Calculated properties

Within ωB97M-V//ωB97X-D3(BJ), gaseous ZrCl(NH2)3 (name: triamidochlorozirconium) (remark: not checked against measurements; the ion is at best metastable; a dipole-bound anion wouldn't show in this basis) is found to have an EA (adiabatic) of -0.09 eV. A surface Cu atom (bonded to H and 9 Cu, and to Ge of the adsorbate; 0.1 Å above the adsorbate-free surface's top heavy atom) beside reacted GeH4 (split into GeH3 (on Cu) and H (on Cu)) on clean Cu(111) (adsorption density 1.14 nm⁻²) was studied in r²SCAN on r²SCAN+rVV10 geometries (remark: other products may be lower), where its atoms-in-molecules (AIM) charge on Cu in the ground state equals 0.07 e and its Bader atomic charge q(Cu) in the core-hole final state, hole charge counted equals 0.58 e. H at the O position in baddeleyite (zirconia) (3-fold O site, q = +1, no phonon-carrier scattering, isotropic average) was studied in HSE06 (partly with r²SCAN force constants) + T-matrix and Boltzmann transport (remark: the same calculation in r2SCAN missed its lab check on dopants that give free carriers; the defect's scattering is probably a little low; the host's anharmonic force constants fit less well than usual), where its defect concentration at which κ_latt(300 K) is 10% below its defect-free value equals 2.4e+20 cm^-3. The reaction CH3* → CH2* + H* (decomposition of an adsorbed fragment; the group's H moves to a surface N atom that is three or more bonds from its site, and its C atom bonds to a surface Ga atom that is two bonds from its site) at two bonded surface atoms (Ga-CH3 and N-H) on otherwise clean GaN(101̄0) surface (A = 1.32 nm² per surface cell) was studied in rev-vdW-DF2//r²SCAN+rVV10 (remark: not checked against measurements), where its reaction energy, E(products) − E(reactants) equals 0.10 eV. Within r²SCAN-D4//ωB97X-D3(BJ), the gas-phase ligand exchange Ru(C2H5)Cp(CO)2 + AlI3 → RuCpI(CO)2 + Al(C2H5)I2 (remark: not checked against measurements) is found to have a molar reaction enthalpy Δ_rH at T = 298 K of 4.4 kJ mol⁻¹. Within ωB97X-D3(BJ), the gas-phase formation of TiBr₃Cl and HBr from TiBr₄ and HCl by protonolysis is found to have a ΔS_rxn at 298 K and 1 bar of 15.2 J/(mol K) and a zero-point energy correction to the reaction enthalpy of -0.7 kJ mol⁻¹. Within PBE0-D3(BJ), the gas-phase reaction Sn(OiPr)4 + NH3 → Sn(NH2)(OiPr)3 + iPrOH is found to have an imaginary frequency of the transition state (absolute value) of 1126 cm⁻¹, a length of the N-H bond being cleaved at the first-order saddle point of 1.285 Å, a length of the Sn-O bond being cleaved at the first-order saddle point of 2.192 Å, a forming O-H bond length in the transition state of 1.212 Å and a forming Sn-N bond length in the transition state of 2.146 Å. Within r²SCAN+rVV10, the etch step (*O)SiF3 + CF2(g) → SiF3-CF2-*O (CF2 inserting into the Si-O back bond; once the site has reacted with 2 HF) on α-cristobalite SiO₂(101) slab terminated by 4.9 single Si–OH groups per nm² of surface (simulation cell of 1.63 nm²) (remark: charges from the smooth valence density) is found to have a sum of the Bader charges of the atoms from the gas phase at the TS of -0.19 e and a sum of the Bader charges of the atoms from the gas phase (products adsorbed) of -0.10 e. W(NtBu)2(NMe2)2 adsorbed on β-Si3N4(0001) with 6.0 NH2 and 6.0 NH per nm² (molecularly adsorbed at 0.67 per nm²) was studied in r²SCAN+rVV10, where its surface deformation energy equals 0.01 eV, its deformation energy of the adsorbate equals 0.05 eV, its ΔE_int of the deformed adsorbate and slab equals -0.87 eV and its change in nonlocal dispersion energy on adsorption equals -0.63 eV. Within B2GP-PLYP-D3(BJ)//ωB97X-D3(BJ), the GeHCl + F⁺ + 2e⁻ channel in the electron ionization of gas-phase GeHFCl (remark: not checked against measurements) is found to have a thermodynamic threshold energy at 0 K of 21.19 eV. Within harmonic transition-state theory on r²SCAN+rVV10//rev-vdW-DF2, the reaction HfNBr* + H* → HfN* + HBr* on Hf/N-terminated HfN(100) (remark: the same calculation in rev-vdW-DF2 missed its lab check on barriers; the program warned about an electronic state; freeing the products takes more than this barrier; only an estimate, as no saddle converged; a reactant or product has no intact minimum) is found to have a log10 of the forward rate constant in s⁻¹ at 200 °C, per site at unit coverages of -24.9, a log10 of the forward rate constant in s⁻¹ at 300 °C, per site at unit coverages of -18.2 and a log10 of the forward rate constant in s⁻¹ at 400 °C, per site at unit coverages of -13.4. the (103)[010] symmetric tilt GB of C11b WSi₂ with an interstitial H solute (solute at its minimum-energy site, area per solute 1.00 nm²) was studied in r²SCAN, where its smallest H-Si spacing around the H solute equals 1.80 Å, its smallest H-W spacing around the H solute equals 1.85 Å, its Bader charge of the H solute equals -0.62 e and its V_Vor(H solute) equals 7.8 Å3. Within r²SCAN, an O atom (bonded to 2 In and 1 Zn at 1.96 to 2.10 Å) in amorphous InGaZnO₄ quenched at 270 K/ps (defect-free, melt-quenched sample 8) (remark: such values missed their lab check; a learned potential made the glass) is found to have a ¹⁷O quadrupolar coupling constant C_Q of 5.88 MHz and a η_Q of 0.75. gaseous RuOI⁻ (quintet, anion of: iodooxoruthenium) was studied in ωB97X-D3(BJ), where its ω_harm (mode 1 of 4, numbered by increasing wavenumber) equals 90 cm⁻¹, its ω_harm (mode 2 of 4, numbered by increasing wavenumber) equals 91 cm⁻¹, its ω_harm (mode 3 of 4, numbered by increasing wavenumber) equals 176 cm⁻¹ and its ω_harm (mode 4 of 4, numbered by increasing wavenumber) equals 851 cm⁻¹. Within r²SCAN+rVV10, a rearranged form of amorphous HfO2 with F, after replacing 5.0 O per nm² by 2 F each (1.20 nm² cell) (remark: a rebuilt layer, which a real surface needn't reach; one patch of a glass that a learned potential made) is found to have a valence band edge of the top half of the slab, referenced to the vacuum level of -8.40 eV and a local LUMO energy in the slab's upper half (vacuum level as zero) of -4.21 eV. SiF₄ adsorbate on the (110) face of chlorinated rutile TiO₂, 2.6 terminal Cl/nm² and 2.6 bridging Cl/nm² (coverage 0.87 per nm², reacted: split into SiF3 (on O) and F (on Ti), 1 Si-F bond opened) was studied in ωB97M-V//r²SCAN+rVV10 (remark: not checked against measurements; depends on the slab's thickness; other products may be lower), where its energy of reactive adsorption from the gas phase, negative for exothermic adsorption equals -0.82 eV. Within TASK, S on O's site near the interface of amorphous Al2O3 on monolayer MoS2 (1.0 Å from interface 1 in a-Al₂O₃, coordinated by 3 Al) (remark: one site in one model; includes a wider rearrangement of the stack; not converged with the cell's size; the same calculation in HSE06 missed its lab check) is found to have an effective correlation energy U_eff at charge state +1 of -0.35 eV. Sb single atom on pristine 1T-phase PtS₂ monolayer, free-standing (adsorption site, 48-atom periodic sheet) was studied in HSE06+rVV10 on r²SCAN+rVV10 geometries, where its highest occupied level relative to vacuum on the atom side equals -5.82 eV and its LUMO energy relative to the vacuum level on the atom's side equals -4.78 eV. Within ωB97X-D3(BJ), the post-reactive complex for WOCl₄ + Al(CH₃)₃ → WO(CH₃)Cl₃ + Al(CH₃)₂Cl (ligand exchange, gas phase) (singlet state) is found to have an aluminum–chlorine distance for the bond that the reaction forms of 2.25 Å and an Al-Cl Mayer bond order (bond formed by the reaction) of 0.69. Within r²SCAN, the As interstitial in magnesium oxide (No. 225) (remark: the guest may have taken a host atom's site; this charge state isn't settled) is found to have a Bader charge of the As atom in charge state +5 of 2.72 e and a Bader charge of the As atom in charge state -3 of -2.32 e. CH3CH2CH adsorbed on Si-terminated ZrSi2(021) (axes c < a < b) was studied in rev-vdW-DF2, where its Bader charge on the adsorbate (net) equals -1.05 e, its ΔΦ upon adsorption (1 adsorbate per 0.92 nm²) equals -0.25 eV and its highest unscaled harmonic adsorbate frequency ω_max equals 3001 cm⁻¹. Within r²SCAN-D4/SMD//B3LYP-D4 with no outer waters, the aqueous conversion of [In(SO4)(OH)(H2O)4] (octahedral, singlet, ligand bound by 1 sulfuryl O) to [In(SO4)(OH)(H2O)5] (pentagonal bipyramidal, singlet, ligand bound by 1 sulfuryl O) (balanced by liquid water; ligand, in any protonation state: sulfate) (remark: not checked against measurements) is found to have a ΔG° at 25 °C of 21.8 kJ mol⁻¹. Cl on S's site beside Cl on S's site in the same plane in free-standing monolayer 2H-WS2 was studied in r²SCAN+rVV10 with spin–orbit coupling (remark: such values missed their lab check), where its transition level ε(2+/+) measured from the VBM equals -0.04 eV, its transition level ε(2+/+) measured down from the CBM equals 1.75 eV, its vacuum-aligned ε(+2/+1) equals -5.77 eV, its transition level ε(+/0) measured from the VBM equals 0.89 eV, its transition level ε(+/0) measured down from the CBM equals 0.82 eV and its vacuum-aligned ε(+1/0) equals -4.83 eV. CH₂CCH₂* → CH₂CCH* + H* on Al/Rh-terminated RhAl(110) was studied in r²SCAN+rVV10//rev-vdW-DF2 (remark: the same calculation in rev-vdW-DF2 missed its lab check), where its transition-state energy relative to the adsorbed reactant equals 0.76 eV and its apparent activation barrier, referenced to the gas-phase reactant equals -1.04 eV. Zn-Zr co-doped wurtzite GaN with 8.33% Zn and 8.33% Zr on the cation sites (fully relaxed, single Ga₄₀Zn₄Zr₄N₄₈ SQS) was studied in LDA (remark: not checked against measurements), where its longitudinal sound velocity v_33^D equals 7.53 km/s. Cu on N's site in Ta4N3 (I4/mmm) (an ordered alloy, the lowest of the inequivalent sites, rich limits set by the pure elements or spontaneous vacancies, ignoring other compounds) was studied in RPBE on r²SCAN geometries (remark: not checked against measurements), where its dissolution energy of Cu from bulk Cu (Ta-rich) equals 3.62 eV and its dissolution energy of Cu from bulk Cu (N-rich) equals 3.73 eV. Within BEEF-vdW on rescaled rev-vdW-DF2 geometries, W in place of one Ni atom 4.4 Å below the Ni-terminated δ-Ni2Si(100) surface (axes b < a < c) (remark: the same calculation in rev-vdW-DF2 missed its lab check on pure metals; the clean slab may be magnetic) is found to have a W_Ni defect formation energy (μ_W from solid W, μ_Ni from ferromagnetic bulk Ni) of 1.47 eV. heavily nitrogen-doped 3C-SiC (F-43m, doping concentration 1.5×10²¹ cm⁻³, 3.12% C-site substitution) (neutral dopants in a periodic supercell, undoped r2SCAN lattice parameters, without SOC) was studied in LAK on r²SCAN geometries (remark: not checked against measurements), where its Fermi level position above the CBM (pristine host, same electron density, compensating jellium) equals 0.631 eV. Sb at the C position in zinc-blende silicon carbide ([defect] = 1×10²⁰ cm⁻³, q = +1, ignoring scattering from mobile carriers) was studied in HSE06 (partly with r²SCAN force constants) + T-matrix and Boltzmann transport (remark: the same calculation in r2SCAN missed its lab check on dopants that give free carriers; the defect's scattering is probably a little low; may not be converged in the phonon mesh), where its κ_L (300 K, boundary MFP 20 nm) equals 29.1 W/mK, its κ_L (300 K, boundary MFP 100 nm) equals 61.3 W/mK and its κ_L (300 K, boundary MFP 1000 nm) equals 95.2 W/mK. Within optB88-vdW on rev-vdW-DF2 geometries, an ordered monolayer of the alkene C14H28 (Si-H* + R-CH=CH2 → Si-CH2CH2R*, R = dodecyl) on Si(111) with every atop Si site capped by one H atom (remark: not checked against measurements; a small difference, which magnifies errors) is found to have a reaction energy per additional molecule as coverage goes from 3.13 to 3.91 nm⁻² (negative if favourable) of -3.1 eV and a reaction energy per additional molecule as coverage goes from 3.91 to 5.21 nm⁻² (negative if favourable) of -0.1 eV. Within RPBE//r²SCAN+rVV10, the reaction GeH4(g) + Cl* → H* + GeH3Cl(g) (exchange with a surface group; the two bonds swap partners) at a surface Ge atom on Cl-passivated Ge(001)-(2×1) (A = 2.56 nm² per surface cell) (remark: not checked against measurements) is found to have an E_a from the adsorbed state of 1.67 eV, an E_TS relative to separated reactants of 1.87 eV, a reverse activation barrier measured from the adsorbed final state of 1.25 eV and an overall barrier height, largest energy difference between any state and a later, higher one, counting desorption of 1.87 eV. an intermediate local minimum on the PES of the gas-phase insertion RhCl(CO)₂ + SiH₂ → Rh(SiH₂Cl)(CO)₂ (singlet state, off-pathway, with both old and new bonds present) was studied in ωB97X-D3(BJ), where its r(Rh–Cl) of the scissile bond equals 2.37 Å, its Mayer bond order of the Rh–Cl bond broken in the reaction equals 0.45, its rhodium–silicon distance for the bond that the reaction forms equals 2.75 Å, its Rh-Si Mayer bond order (bond formed by the reaction) equals 0.31, its silicon–chlorine distance for the bond that the reaction forms equals 2.24 Å and its Si-Cl Mayer bond order (bond formed by the reaction) equals 0.77.